Computed values

Formula, Space group, Case, Method, Result
GaTe, "I4/mcm, No. 140", (100) surface plane, r²SCAN+rVV10, surface energy 0.30 J/m²
P4Se3, R3m, -, hybrid DFT (HSE06), calculated least direct gap 2.36 eV
Na4TeI2, "I4/mmm, No. 139", -, r²SCAN+rVV10, magnetic moment 0.00 μB per atom
Zr4O5N2, "I4cm, No. 108", -, hybrid DFT (HSE06), calculated least direct gap 3.78 eV; calculated band gap with spin-orbit coupling 3.62 eV; density 6.04 g/cm³; energy above competing phases 15 meV/atom
Pb3SrSe4, "Pm-3m, No. 221", -, hybrid DFT (HSE06), calculated least direct gap 0.84 eV
Ba3P, C2/m, -, r²SCAN+rVV10, volume 53.0 Å³ per atom
AlTe, "P63/mmc, No. 194", carriers: electrons, "PBEsol, with the gap widened to HSE06's", electronic permittivity with the gap widened to HSE06's 7.2; static permittivity with the gap widened to HSE06's 8.7
SiTe2, I-42d, temperature: 300, "derived from AMSET without the carriers' screening of phonons (r²SCAN's bands fitted to HSE06's, with spin-orbit coupling), and from the phonons' Boltzmann equation (r²SCAN)", peak figure of merit with electrons at 900 K for the lattice scaled from 300 K 0.95
Sc2PS, "R-3m, No. 166", (10-14) surface plane, DFT (PBEsol), surface energy 0.78 J/m²
SnGeSi2, "I212121, No. 24", -, hybrid DFT (HSE06), lattice thermal conductivity in its best direction at 300 K by the Boltzmann equation in HSE06 29.42 W/(m K); rise in the lattice thermal conductivity in HSE06 at 300 K with one isotope of each element 11.1 %
CdGeN2, "I-42d, No. 122", temperature: 300, "Boltzmann equation in PET-MAD, on a structure that the potential relaxed and DFT didn't", share of the lattice thermal conductivity that is tunnelling between modes at 300 K by the Boltzmann equation in a learned potential 0.71 %; share of the heat-carrying phonons' scattering that is by four-phonon collisions at 300 K by the Boltzmann equation in a learned potential 4.5 %; free path beyond which half of the heat is carried at 300 K by the Boltzmann equation in a learned potential 285.5 nm; lattice thermal conductivity along a at 300 K by the Boltzmann equation in a learned potential 26.82 W/(m K); lattice thermal conductivity along b at 300 K by the Boltzmann equation in a learned potential 26.82 W/(m K); lattice thermal conductivity along c at 300 K by the Boltzmann equation in a learned potential 23.36 W/(m K)
ZnHg3S4, "I-42m, No. 121", -, DFT (r2SCAN), shear modulus 19 GPa; Young's modulus 51 GPa